DFT results

Task: estimate the r2SCAN with HSE06 band edges + a hydrogenic model with r2SCAN's band mass result for an interstitial Mn atom (Mn$_\text{i}$) in zinc-blende SiC (remark: a lower state may be missing; less sure for a partly filled d or f shell).
Answer: E(+/0) - E$_{VBM}$ 2.19 eV and E$_{CBM}$ - E(+/0) 0.04 eV

Q: What does dielectric-dependent range-separated hybrid r2SCAN give for a vacancy of S beside a vacancy of S in the same plane in free-standing monolayer 1T-HfS2 (remark: a shallow level, mostly set by the cell's size; depends on the cell's size; such values missed their lab check)?
A: The E(2+/+) - E$_{VBM}$ is 2.05 eV, the E$_{CBM}$ - E(2+/+) is 1.01 eV, the charge-state transition energy E(+2/+1) on the absolute vacuum scale is -5.45 eV, the E(+/0) - E$_{VBM}$ is 2.43 eV, the E$_{CBM}$ - E(+/0) is 0.62 eV and the charge-state transition energy E(+1/0) on the absolute vacuum scale is -5.06 eV.

Q: What does G0W0 from r2SCAN + r2SCAN relaxation energies give for bromine on the arsenic site in zinc-blende AlAs (remark: not converged with the cell's size; not checked against measurements)?
A: The E(2+/+) - E$_{VBM}$ is 1.76 eV and the E(+/0) - E$_{VBM}$ is 1.95 eV.

Q: What does r2SCAN give for a single Li atom inserted into an amorphous SiCN:H network with 39 at.% H (average of the lowest-energy sites of the cells) (remark: not checked against measurements; the glass is a bond-switching model; charge or spin leaves the guest in some cells)?
A: The E(+/0) - E$_{VBM}$ is 2.74 eV.

Q: What does r2SCAN give for Nb on Zr's site in monoclinic ZrO2 (P21/c) (in its lowest form at each charge) (remark: not checked against measurements)?
A: The E(0/-) - E$_{VBM}$ is 3.71 eV, the pressure coefficient of the (0/-1) transition level relative to the valence band maximum is 24 meV/GPa and the d[E$_{C}$ − ε(0/-1)]/dP is -23 meV/GPa.

Q: What does DD-RSH-CAM give for a Ba-on-In substitution (Ba$_\text{In}$) in ZnInGaO$_{4}$ (R3m, No. 160) (remark: a lower state may be missing; the carriers may be the host's own; a charge may not be stable; the host's gap may be too wide; this method missed its lab check)?
A: The E(+/0) - E$_{VBM}$ is 0.75 eV and the E$_{CBM}$ - E(+/0) is 3.71 eV.

Q: What does r2SCAN with HSE06 band edges give for a Cu-on-Hf substitution (Cu$_\text{Hf}$) in ordered Hf$_{0.5}$Zr$_{0.5}$O$_{2}$ (P2$_{1}$, No. 4) (alloy with an ordered atomic arrangement) (remark: less sure for a partly filled d or f shell; the host's gap may be too narrow; this method missed its lab check)?
A: The E(+/-) - E$_{VBM}$ is 1.09 eV, the E$_{CBM}$ - E(+/-) is 4.62 eV, the E(-/2-) - E$_{VBM}$ is 1.92 eV, the E$_{CBM}$ - E(-/2-) is 3.79 eV, the E(2-/3-) - E$_{VBM}$ is 3.79 eV and the E$_{CBM}$ - E(2-/3-) is 1.92 eV.

Task: estimate the HSE06 result for a S-on-F substitution (S$_\text{F}$) in alpha-AlF$_{3}$ (remark: an unsure finite-size correction; the carriers may be the host's own; a charge may not be stable; the host's gap may be too narrow; not checked against measurements).
Answer: E(5+/4+) - E$_{VBM}$ 1.18 eV and E$_{CBM}$ - E(5+/4+) 9.35 eV

Q: What does dielectric-dependent range-separated hybrid r2SCAN give for the N_Zr substitutional defect in freestanding single-layer β-ZrNCl (remark: such values missed their lab check)?
A: The E(-/2-) - E$_{VBM}$ is 3.48 eV, the E$_{CBM}$ - E(-/2-) is 0.40 eV, the charge-state transition energy E(-1/-2) on the absolute vacuum scale is -4.49 eV, the E(+/-) - E$_{VBM}$ is 2.06 eV, the E$_{CBM}$ - E(+/-) is 1.82 eV and the charge-state transition energy E(+1/-1) on the absolute vacuum scale is -5.91 eV.

Task: estimate the HSE06 result for the H–H complex (H$_\text{i}$–H$_\text{i}$) in hexagonal La$_{2}$O$_{3}$ (P-3m1, No. 164) (ground-state configuration in each charge state) (remark: the pair may not be bound; not checked against measurements).
Answer: E(0/2-) - E$_{VBM}$ 3.65 eV, pressure coefficient of the (0/-2) transition level relative to the valence band maximum 17 meV/GPa and d[E$_{C}$ − ε(0/-2)]/dP -11 meV/GPa

Q: What does DD-RSH-CAM give for an Au-on-Ti substitution (Au$_\text{Ti}$) in anatase TiO$_{2}$ (remark: spin-orbit coupling matters here, and is left out; less sure for a partly filled d or f shell; a charge may not be stable)?
A: The E(+/0) - E$_{VBM}$ is 2.31 eV, the E$_{CBM}$ - E(+/0) is 2.35 eV, the E(0/-) - E$_{VBM}$ is 2.42 eV, the E$_{CBM}$ - E(0/-) is 2.24 eV, the E(-/2-) - E$_{VBM}$ is 3.28 eV and the E$_{CBM}$ - E(-/2-) is 1.38 eV.

Task: estimate the DD-r2SCAN result for a vacancy of N in Si2N2O (Cmc21) (net spin 0 μB at charge +3 and 1 μB at charge +2) (remark: the same atoms are lower as another defect; one charge is never the lowest (negative U)).
Answer: E(3+/2+) - E$_{VBM}$ 1.60 eV and E$_{CBM}$ - E(3+/2+) 6.45 eV

Q: What does dielectric-dependent range-separated hybrid r2SCAN give for Re_W substitutional impurity in unsupported Janus monolayer WSSe with 2H structure (remark: such values missed their lab check)?
A: The E(+/0) - E$_{VBM}$ is 1.65 eV, the E$_{CBM}$ - E(+/0) is 1.12 eV, the charge-state transition energy E(+1/0) on the absolute vacuum scale is -4.47 eV, the E(0/-) - E$_{VBM}$ is 2.46 eV, the E$_{CBM}$ - E(0/-) is 0.30 eV and the charge-state transition energy E(0/-1) on the absolute vacuum scale is -3.65 eV.

Q: What does HISS give for a Nb-on-Ga substitution (Nb$_\text{Ga}$) in GaN (spin-polarized, total moment 0 μB at charge state +2 and 1 μB at charge state +1) (remark: this method missed its lab check)?
A: The E(2+/+) - E$_{VBM}$ is 2.56 eV and the E$_{CBM}$ - E(2+/+) is 1.50 eV.

Task: estimate the DD-RSH-CAM + a hydrogenic model with r2SCAN's band mass result for a F-on-S substitution (F$_\text{S}$) in zinc-blende CdS (F-43m, No. 216) (remark: not converged with the cell's size; this method missed its lab check).
Answer: E(+/0) - E$_{VBM}$ 2.65 eV and E$_{CBM}$ - E(+/0) 0.03 eV
In the lab, CdS (P63mc) shows a defect level below the conduction band of 35.1 meV, or 0.0351 eV (for F, donor, S site) and a defect level below the conduction band of 35.1 meV, or 0.0351 eV (for F, donor).

Q: What does r2SCAN give for N on Si's site next to a vacancy of Si in diamond cubic Si (Fd-3m) (net spin 1 μB at charge 0 and 0 μB at charge -1) (remark: the spin is unsure; this method missed its lab check)?
A: The E(0/-) - E$_{VBM}$ is 0.57 eV and the E$_{CBM}$ - E(0/-) is 0.20 eV.

Q: What does HSE06 give for an interstitial Mo atom (Mo$_\text{i}$) in anosovite-type Ta$_{3}$N$_{5}$ (remark: a lower state may be missing; less sure for a partly filled d or f shell; a charge may not be stable; this method missed its lab check)?
A: The E(5+/4+) - E$_{VBM}$ is 0.74 eV, the E$_{CBM}$ - E(5+/4+) is 1.53 eV, the E(2+/+) - E$_{VBM}$ is 1.84 eV, the E$_{CBM}$ - E(2+/+) is 0.43 eV, the E(+/0) - E$_{VBM}$ is 1.99 eV and the E$_{CBM}$ - E(+/0) is 0.28 eV.

Task: estimate the HSE06 result for C interstitial impurity inside a free-standing trigonal-prismatic (2H) MoS$_{2}$ monolayer (remark: the same atoms are lower as another defect; such values missed their lab check).
Answer: E(0/-) - E$_{VBM}$ 2.22 eV, E$_{CBM}$ - E(0/-) 0.00 eV and charge-state transition energy E(0/-1) on the absolute vacuum scale -4.15 eV

Task: estimate the r2SCAN+rVV10 + spin-orbit coupling result for P-for-Se substitution in a freestanding 1T-phase ZrSe$_{2}$ monolayer (remark: such values missed their lab check).
Answer: E(+/-) - E$_{VBM}$ -0.15 eV, E$_{CBM}$ - E(+/-) 0.84 eV and charge-state transition energy E(+1/-1) on the absolute vacuum scale -5.98 eV

Task: estimate the rev-vdW-DF2 result for Au substitutional at the W site of freestanding single-layer 2H-WSe$_{2}$ (remark: such values missed their lab check).
Answer: E(-/2-) - E$_{VBM}$ 1.95 eV, E$_{CBM}$ - E(-/2-) -0.35 eV and charge-state transition energy E(-1/-2) on the absolute vacuum scale -3.36 eV

Task: estimate the HSE06 result for F on S's site in 2H-WS2 (P63/mmc) (remark: this method missed its lab check).
Answer: E(+/0) - E$_{VBM}$ 0.61 eV, E$_{CBM}$ - E(+/0) 0.98 eV, E(0/-) - E$_{VBM}$ 1.35 eV and E$_{CBM}$ - E(0/-) 0.24 eV

Task: estimate the DD-r2SCAN result for a vacancy of O in theta-Al2O3 (C2/m) (in its lowest form at each charge) (remark: not checked against measurements).
Answer: E(0/-) - E$_{VBM}$ 7.83 eV, pressure coefficient of the (0/-1) transition level relative to the valence band maximum 17 meV/GPa and d[E$_{C}$ − ε(0/-1)]/dP 29 meV/GPa

Q: What does dielectric-dependent range-separated hybrid r2SCAN give for Nb substitutional at the Mo site of freestanding single-layer 2H-MoTe$_{2}$ (remark: such values missed their lab check)?
A: The E(0/-) - E$_{VBM}$ is 0.69 eV, the E$_{CBM}$ - E(0/-) is 1.21 eV and the charge-state transition energy E(0/-1) on the absolute vacuum scale is -4.71 eV.

Q: What does r2SCAN with HSE06 band edges give for As on Ga's site in zinc-blende GaP (F-43m)?
A: The E(2+/+) - E$_{VBM}$ is 0.59 eV, the E$_{CBM}$ - E(2+/+) is 1.67 eV, the E(+/0) - E$_{VBM}$ is 1.09 eV, the E$_{CBM}$ - E(+/0) is 1.17 eV, the E(0/-) - E$_{VBM}$ is 2.11 eV and the E$_{CBM}$ - E(0/-) is 0.15 eV.

Q: What does HSE06 + a hydrogenic model with r2SCAN's band mass give for a W-on-In substitution (W$_\text{In}$) in InN (remark: an unsure finite-size correction; spin-orbit coupling matters here, and is left out; less sure for a partly filled d or f shell; this method missed its lab check)?
A: The E(3+/2+) - E$_{VBM}$ is 0.63 eV, the E$_{CBM}$ - E(3+/2+) is 0.05 eV, the E(2+/+) - E$_{VBM}$ is 0.66 eV, the E$_{CBM}$ - E(2+/+) is 0.02 eV, the E(+/0) - E$_{VBM}$ is 0.68 eV and the E$_{CBM}$ - E(+/0) is 0.00 eV.

Q: What does DD-RSH-CAM + a hydrogenic model with r2SCAN's band mass give for Gd on Cd's site in wurtzite CdSe (P63mc) (remark: spin-orbit coupling matters here, and is left out; this method missed its lab check; 4f levels left out)?
A: The E(+/0) - E$_{VBM}$ is 2.09 eV and the E$_{CBM}$ - E(+/0) is 0.02 eV.

Task: estimate the r2SCAN+rVV10 + spin-orbit coupling result for F_Se substitutional impurity in unsupported Janus monolayer MoSSe with 2H structure (remark: such values missed their lab check).
Answer: E(+/0) - E$_{VBM}$ 0.74 eV, E$_{CBM}$ - E(+/0) 0.86 eV, charge-state transition energy E(+1/0) on the absolute vacuum scale -5.07 eV, E(0/-) - E$_{VBM}$ 1.78 eV, E$_{CBM}$ - E(0/-) -0.18 eV and charge-state transition energy E(0/-1) on the absolute vacuum scale -4.04 eV

Task: estimate the PBEsol on r2SCAN geometries result for interstitial Be in amorphous Si$_{3}$N$_{4}$ (average of the lowest-energy sites of the cells) (remark: not checked against measurements; a learned potential made the glass; the guest binds to a flaw of the glass in some cells).
Answer: E(2+/0) - E$_{VBM}$ 1.36 eV

Task: estimate the r2SCAN with HSE06 band edges result for Ce on Si's site in alpha-Si3N4 (P31c) (on the 6c site with 4 N neighbours at a mean 1.74 Å) (remark: less sure for a partly filled d or f shell; the host's gap may be too narrow; not checked against measurements).
Answer: E(+/0) - E$_{VBM}$ 0.52 eV, E$_{CBM}$ - E(+/0) 5.61 eV, E(0/-) - E$_{VBM}$ 3.05 eV, E$_{CBM}$ - E(0/-) 3.08 eV, E(-/2-) - E$_{VBM}$ 5.41 eV and E$_{CBM}$ - E(-/2-) 0.72 eV

Q: What does DD-RSH-CAM give for an O-on-N substitution (O$_\text{N}$) in ordered Ga$_{0.125}$Al$_{0.875}$N (Cm, No. 8) (ordered alloy, Wyckoff 4b, NN: 3 Al + 1 Ga, d$_{avg}$ = 1.90 Å) (remark: a lower state may be missing; this method missed its lab check)?
A: The E(+/-) - E$_{VBM}$ is 5.15 eV and the E$_{CBM}$ - E(+/-) is 0.83 eV.

Task: estimate the r2SCAN+rVV10 with HSE06 band edges result for interstitial N in As2Se3 (C2/m) (remark: a lower state may be missing; this method missed its lab check).
Answer: E(0/-) - E$_{VBM}$ 0.12 eV and E$_{CBM}$ - E(0/-) 0.94 eV

Task: estimate the HSE06 result for a Gd-on-Si substitution (Gd$_\text{Si}$) in Si$_{2}$CN$_{4}$ (Aea2, No. 41) (remark: the host's gap may be too narrow; not checked against measurements; 4f levels left out).
Answer: E(0/-) - E$_{VBM}$ 0.87 eV and E$_{CBM}$ - E(0/-) 4.94 eV